Calculated properties

When WHfTe$_{2}$S$_{2}$ [Cm, monoclinic] is calculated with rev-vdW-DF2 (remark: doubtful: it includes the strain energy of another functional's geometry), the enthalpy of formation is -0.74 eV per atom.

We ran DFT (PBEsol) on Be2AlGaSi2N6 [#1] and found that its ε(0) is 9.4.